A 2D sheet of Bi₂CaS₄ in R3̄m, #166 (1L) was studied in HISS, where its electron affinity χ equals 4.7 eV. Bi at the Te position (site 2 of 2) in TaTe₂H in R3m, #160 (1 out of 32) was studied in r²SCAN+D3(BJ)-ATM, where its substitutional energy equals 1.8 eV. As substituting for Te in W2Se3Te in P2/m (1 in 4) was studied in DFT-LDA (remark: doubtful), where its cell spin magnetic moment equals 0.001 μ_B and its largest local spin magnetic moment μ_spin equals 0.001 μ_B. The (112̄0) surface plane of AuNiMn₄N₂ in P6̄m2, #187 (film 5.6 angstroms in thickness) was studied in HSE (remark: doubtful: it includes the strain energy of another functional's geometry), where its specific surface energy equals 1.3 J/m². Within HSE, Ti₂Cd₂Tl₃CsO₈ in P4̄, #81 (remark: doubtful: the cell and its end members may not have kept one structure) is found to have an alloy formation enthalpy from the I4̄ parent compounds Cs₂CdTiO₄ and Tl₂CdTiO₄ of 3.613 meV/atom. Within HISS+SOC, Cs₂SiH₆ in Fm3̄m, #225 is found to have a calculated electronic band gap of 3.8 eV. La7Pt2Te2 in Imm2 was studied in r²SCAN, where its N(E) within ~0.4 eV of EF equals 1.024 states/eV per atom. Ra₂GeO₄ in I4/mmm, #139 was studied in r²SCAN+D3(BJ), where its formation energy per atom equals -2.5 eV atom⁻¹. Within GGA-PBEsol, the (100) surface plane of VO in P4/nmm, #129 (film 12.6 angstroms in thickness) is found to have a workfunction of 3.7 eV. RuNbGe in P6̄m2, #187 was studied in PET-MAD-S 1.6 (machine-learned potential), where its bulk modulus B0 equals 190 GPa. Within r²SCAN, the (110) surface of Ir5Co4 in I4/mmm (11.0 Å film) (remark: not the ground state) is found to have a workfunction of 4.9 eV. Ge at the Bi position in Ru₂BiLaO₆ in R3, #146 (1 out of 4) was studied in GGA-PBEsol (remark: doubtful: the average over energy may be far from the value at the Fermi level itself, and can even change the other way), where its N(E) within ~0.4 eV of EF equals 0.709 states/eV per atom.